First-principles data

Crystal	Space group	System	Method	Remark	Result
amorphous-phase MgSiO₃	-	reaction Si-O + H2 → Si-H + H-O of one molecule with one Si-O bond, at one Si–O bond, 1.56 Å long, picked to give a low transition state, the attacked Si bound to 4 O and the leaving O bound to 1 Si and 1 Mg at 144° to the bond, taken at the TS	r2SCAN+rVV10	a learned potential made the glass; the attacked bond doesn't fully break	Bader charge of the attacked Si 3.20 e; Bader charge of the leaving O -1.52 e; Bader charge of the molecule's attacking H -0.60 e; Bader charge of the transferred H 0.58 e
MgZnSe2	P-4m2	Sc on Zn's site, an ordered alloy	r2SCAN+rVV10 with HSE06 band edges + a polaron self-interaction correction	less sure for a partly filled d or f shell; the host's gap may be too narrow; this method missed its lab check	transition level above valence band (+1/0) 2.40 eV; transition level below conduction band (+1/0) 0.54 eV
fluorine-doped cubic-phase SrTiO₃ (Pm-3m) (F on 1.23% of O sites, 6.2×10²⁰ F atoms per cm³)	-	regularly spaced neutral dopants, constrained to the pristine r2SCAN cell, no SO coupling	TASK on r2SCAN geometries	the same calculation in HSE06 missed its lab check; forms that distort the whole host were lower	theoretical change in the band gap (undoped host with as many electrons in jellium) 0.059 eV; optical effective mass (undoped host with as many electrons in jellium) 0.746 m_e; unscreened plasma energy (undoped host with as many electrons in jellium) 1.07 eV
pristine (0001) facet of β-phase Si₃N₄	-	C atom (in C12H9Co2O6; bonded to O and Co, and to N of the surface; one of 2 alike) of reacted dicobalt hexacarbonyl tert-butylacetylene (split into C12H9Co2O6 (on N and Si) and H (on N)), surface coverage 0.67 nm⁻²	r2SCAN ΔSCF on r2SCAN+rVV10 geometries	not checked against measurements; the surface is metastable, as it has a lower form; other products may be lower	initial-state part of the C 1s shift (relative to C bonded to O and Co in gaseous CCTBA, a mean over 6 such atoms) 0.95 eV
Ni₂Si	Pnma	tin at the nickel position (Sn_Ni), most stable of the symmetry-inequivalent sites, chemical-potential limits from the pure elements or the onset of spontaneous vacancies, other compounds neglected	optB86b-vdW on r2SCAN geometries	not checked against measurements	solution energy (Ni-rich, Sn from bulk Sn) 3.46 eV; solution energy (Si-rich, Sn from bulk Sn) 2.66 eV
GaInO₄Zn	P2/m	vanadium at the gallium position, spin-1 center with charge 0 and pseudo-Cs symmetry, Ga/Zn row-ordered model	r2SCAN on HSE06 geometries	-	net spin on all the Ga atoms 0.01 electrons; net spin on all the In atoms 0.01 electrons; net spin on all the O atoms 0.13 electrons; net spin on all the V atoms 1.83 electrons; net spin on all the Zn atoms 0.01 electrons
CaF2	Fm-3m	Y on Ca's site, net spin 1 μB at charge 0 and 0 μB at charge -1, in a metastable form at charge 0	HSE06 hybrid DFT	one charge is never the lowest (negative U)	mass-weighted displacement ΔQ between the charge states (0/-1) 2.74 amu^½ Å; largest displacement of an atom between the charge states (0/-1) 0.37 Å
breakdown of CCCH(O)O already adsorbed on iridium (100) into HCOO* and C2*	-	-	RPBE//rev-vdW-DF2	-	activation barrier from the adsorbed reactant 0.12 eV
the second transition state in the aqueous cleavage of the Si-N bond of Si(OH)3-NHSiH3 (a cluster model of silicon nitride) by HF2⁻	-	6 further explicit waters, etchant at 1 mol/L, associative path; at this point: Si-N breaks	ωB97M-V/SMD//B3LYP-D4	-	Si-N Wiberg bond order (bond to the leaving group) 0.08; intrinsic atomic orbital charge on the central Si 1.96 e; intrinsic atomic orbital charge on the leaving N -1.01 e
Mo3Si	Pm-3n	dissolved Na, rich limits set by the pure elements or spontaneous vacancies, ignoring other compounds	PBEsol on r2SCAN geometries	the same calculation in r2SCAN missed its lab check	equilibrium activation energy of diffusion by Mo vacancies, from its most stable site (Mo-rich) 4.84 eV; equilibrium activation energy of diffusion by Mo vacancies, from its most stable site (Si-rich) 4.33 eV
exchange reaction Ta(CH₃)₃Cl₂(g) + SiCl(CH₃)₃(g) → Ta(CH₃)₂Cl₃(g) + Si(CH₃)₄(g)	-	-	PBE0-D3(BJ)//ωB97X-D3(BJ)	not checked against measurements	activation enthalpy at 298 K (from separated reactants, singlet path) 159.5 kJ/mol
O-precovered Pt(111) (θ_O = 0.25 ML, fcc hollow, 2×2)	-	reaction Pt(MeCp)Me3 → C9H15Pt* + H* (dissociative adsorption), 1.07 nm² slab cell	r2SCAN+rVV10	this method missed its lab check on barriers; its electronic state is in doubt	activation barrier (from the adsorbed state) 1.10 eV; transition-state energy (relative to the separated reactants) -0.24 eV; reverse barrier 0.55 eV; overall barrier (largest rise from any state to a later one) 1.10 eV
protonolysis reaction Si(OCH₃)(OH)₃(g) + H₂O(g) → Si(OH)₄(g) + CH₃OH(g)	-	-	r2SCAN-D4//ωB97X-D3(BJ)	the same calculation in ωB97M-V missed its lab check on activation energies	activation enthalpy at 298 K (from separated reactants, singlet path) 63.0 kJ/mol
gas-phase reaction Ru(cymene)(chd) + CH₃ → Ru(cyclo[C(CH(CH₂)(CH₃))CHCHC(CH₃)CHCH])(chd) + CH₄	-	chd: 1,3-cyclohexadiene, cymene: p-cymene	r2SCAN-D4//ωB97X-D3(BJ)	the same calculation in ωB97M-V missed its lab check on activation energies	activation enthalpy at 298 K (from separated reactants, doublet path) 38.4 kJ/mol
non-crystalline In–Ga–Zn oxide with [In]:[Ga]:[Zn] = 1:3:2	-	In atom (with a share of the trapped electrons; neighbours O at 2.12, 2.14, 2.21 and 2.33 Å; nearest metal In at 2.91 Å; 1.77 Å from the defect) at an O vacancy (charge 0; the missing O was bonded to 2 In and 1 Ga; nearest metals In at 1.3 Å, In at 1.8 Å, Ga at 2.9 Å, Zn at 3.3 Å and Zn at 3.5 Å)	r2SCAN meta-GGA	such values missed their lab check, which had only other elements; a learned potential made the glass	quadrupole coupling C_Q of ¹¹⁵In -193 MHz; field-gradient asymmetry η 0.74
surface reaction SiH₄_ad → SiH₃_ad + H_ad on Si-terminated MoSi₂(112) (tetragonal phase) in the presence of 6.5 coadsorbed Br per nm²	-	simulation cell of 1.24 nm² in the surface plane	RPBE//rev-vdW-DF2	the surface itself rearranges; the layer has a lower arrangement that the search missed; the layer rearranges into a higher form than its reference, and a lower one may exist; the reactant is unbound in this method, so this means little	activation barrier from the adsorbed reactant 1.08 eV
4H-SiC	P63mc	S on C's site next to a vacancy of Si, 4H polytype, charge +1, spin 3/2, on the hexagonal site of Si and the quasi-cubic site of C, about Cs symmetry, nucleus: Si with 4 C at 1.85 to 1.89 Å, 1.85 Å from the atom with the most spin, mean of 2 alike	PBEsol on HSE06 geometries	a state with opposed spins is lower; the ground state is unsure	net spin on the atom (in its Voronoi cell) 0.017 electrons
aqueous conversion of [TeO3]²⁻ (trigonal pyramidal, singlet) to [TeO2(OH)2]²⁻ (seesaw, singlet)	-	equation balanced using liquid H2O	ωB97M-V/SMD//B3LYP-D4 with no outer waters	not checked against measurements	standard Gibbs energy change at 25 °C 11.5 kJ/mol
the reaction Rh(Me-amd)(CO)2* + H* → Rh(CO)2* + HMe-amd* on Rh(111) precovered with 10.2 H per nm²	-	1.57 nm² cell, HMe-amd: N,N'-dimethylacetamidine, Me-amd: N,N'-dimethylacetamidinate	rev-vdW-DF2	this method missed its lab check on clean surfaces' barriers; a ligand is bound by another atom than usual; the barrier may be far too high, as the path may not begin at the reactant's lowest pose; DFT didn't follow the whole path	activation barrier from the separately adsorbed reactants 1.05 eV
CHf	Fm-3m	interstitial titanium atom (Tiᵢ)	r2SCAN meta-GGA	not checked against measurements	solution energy (against bulk Ti) 7.03 eV
NNb	P-6m2	vacancy-mediated silver diffusion, N-site substitutional–vacancy pair, vacancy also on the N site	optB86b-vdW on r2SCAN geometries	not checked against measurements; the host rearranges differently round the pair and the lone vacancy	solute-vacancy binding energy (positive if they attract) 0.81 eV
MgO	Fm-3m	Nb on Mg's site, charge +3	r2SCAN meta-GGA	-	Bader charge of O (mean over 6 atoms 2.0 Å from the defect's centre) -1.48 e; Bader charge of Mg (mean over 9 atoms 3.1 Å from the defect's centre) 1.67 e
Pd	Fm-3m	interstitial helium atom (Heᵢ), alternative low-energy site, He coordinated by 3 Pd, 1.42 Å from the nearest ideal Pd position	r2SCAN meta-GGA	run without spin, though r2SCAN would give the crystal moments	shortest He-Pd distance 1.78 Å
non-crystalline In–Ga–Zn oxide with [In]:[Ga]:[Zn] = 4:1:1	-	Zn atom (bonded to 4 O; 3.52 Å from the defect) at an O vacancy with one H 4.0 Å away (charge -1; as H on metal; the missing O was bonded to 4 In; the metals nearest to the vacant site are In at 1.7 Å, In at 1.9 Å, In at 2.0 Å, Zn at 3.7 Å and Ga at 3.8 Å)	HSE06 on r2SCAN geometries	such values missed their lab check; a learned potential made the glass; metals trap two of the electrons, and in HSE06 such forms are almost never as stable as charge +1; the sign means little, as η is near 1	quadrupole coupling C_Q of ⁶⁷Zn -13.8 MHz
Sn atom occupying an Ru site in amorphous Ru₄₆W₂₈N₂₆	-	site-averaged	r2SCAN meta-GGA	a learned potential made the glass	Bader charge of Sn 0.56 e; Bader volume of Sn 15.9 Å³; magnetic moment of Sn 0 μB; distance from Sn to its nearest atom 2.43 Å
gaseous V(NtBu)Br3⁻	-	doublet, anion of: tribromo(tert-butylimido)vanadium	ωB97X-D3(BJ)	-	zero-point energy 3.528 eV
wurtzite AlN	P63mc	Y on Al's site next to Zr on Al's site, charge +1, atom: Y with 5 N at 2.15 to 3.04 Å, part of the defect	HSE06 ΔSCF on r2SCAN geometries	such values missed their lab check, which had only other elements	core-level Y 3d binding-energy shift (relative to Y on Al's site at charge 0) 0.57 eV
ordinary Al–O bond near the interface between the Al₂SiO₅ film and the GaN(0001) surface	-	1.4 Å into the amorphous Al2SiO5 from interface 1, the Ga face, (0001), of GaN against Al2SiO5, total charge 0, reaction: among the atoms of Al-O + HF, a step that breaks O-H, O-Al, O-Al, Al-F, Al-O and Al-F and forms O-H, Al-O, Al-F and Al-O	HISS	one path at one site in one model; a more direct path may be much lower; an end point may not be fully relaxed; more than one step, with one saddle converged; the path dips below its end; not checked against measurements	reverse barrier 0.73 eV
non-crystalline In–Ga–Zn oxide with [In]:[Ga]:[Zn] = 3:1:2	-	In atom (with a share of the trapped electrons; neighbours O at 2.16, 2.23, 2.27, 2.28 and 2.36 Å; nearest metal In at 3.05 Å; 1.74 Å from the defect) at an O vacancy with one H 2.0 Å away (charge -1; as H on metal; the missing O was bonded to 3 In; the metals nearest to the vacant site are In at 1.7 Å, In at 1.7 Å, In at 2.2 Å, Ga at 3.6 Å and Ga at 3.6 Å)	HSE06 ΔSCF on r2SCAN geometries	not checked against measurements; a learned potential made the glass; metals trap two of the electrons, and in HSE06 such forms are almost never as stable as charge +1; without the cell's charged background, about 0.2 eV higher per unit of positive charge	core-level In 3d binding-energy shift (relative to its element's mean in the defect-free film) -0.12 eV
the gas-phase dissociative ionization e⁻ + Ti(NHMe)(NMe2)3 → Ti(NMe2)3 + NHMe⁺ (rearranged) + 2 e⁻	-	-	r2SCAN-D4//ωB97X-D3(BJ)	not checked against measurements	thermochemical threshold energy at 0 K 9.73 eV
AlCTa₂	P6₃/mmc	interstitial indium (Inᵢ) diffusion	r2SCAN meta-GGA	not checked against measurements; may be too low, as another hop didn't converge	migration barrier (within the (001) plane) 0.16 eV; upper bound on the migration barrier (in all three dimensions) 9.01 eV; solution energy at the highest saddle (against bulk In) 3.02 eV
monoclinic O₂Zr	-	osmium at the zirconium position (Os_Zr), charge +3, spin 1/2, about C1 symmetry, nucleus: Os with 7 O at 1.82 to 2.20 Å, part of the defect and with the most spin	PBEsol on HSE06 geometries	transition-metal guests' couplings missed their lab check; much of the isotropic part may be the PAW potential's error; the PAW potential made test molecules' isotropic parts too large; the orbital term is left out, and may be large; the isotropic part lacks core polarization	isotropic ¹⁸⁹Os hyperfine coupling a -177 MHz